N on the B site paired with B-site C in h-BN (P6_3/mmc) (at the measured lattice, charge 0, spin 1/2, about C1 symmetry, nucleus: N with 1 C at 1.28 Å and 1 B at 1.44 Å, 2.21 Å from the atom with the most spin) was studied in PBEsol on HSE06 geometries, where its isotropic ¹⁴N hfcc equals 36.3 MHz, its ¹⁴N anisotropic hyperfine constant b (A∥ = a + 2b) equals 4.39 MHz, its ¹⁴N nuclear quadrupole coupling constant equals -3.59 MHz and its spin density integrated over the atom's Voronoi cell equals 0.086 electrons.
Within PBEsol on HSE06 geometries, C on N's site next to Li on Al's site in wurtzite AlN (P63mc) (charge -2, spin 1/2, about C3v symmetry, nucleus: N with 3 Al at 1.82 to 1.83 Å and 1 Li at 1.99 Å, 3.33 Å from the atom with the most spin, mean of 3 alike) is found to have an isotropic ¹⁴N hfcc of 2.66 MHz, a ¹⁴N anisotropic hyperfine constant b (A∥ = a + 2b) of 1.25 MHz, a ¹⁴N nuclear quadrupole coupling constant of -0.55 MHz and a spin density integrated over the atom's Voronoi cell of 0.024 electrons.
Within DD-PBE0 on HSE06 geometries, Ga-site K in wurtzite GaN (P6_3mc) (charge -1, spin 1/2, about Cs symmetry, nucleus: N with 4 Ga at 1.93 to 1.96 Å, 2.81 Å from the atom with the most spin, mean of 2 alike) is found to have an isotropic ¹⁴N hfcc of 4.63 MHz, a ¹⁴N anisotropic hyperfine constant b (A∥ = a + 2b) of 2.51 MHz, a ¹⁴N nuclear quadrupole coupling constant of -0.24 MHz and a spin density integrated over the atom's Voronoi cell of 0.043 electrons.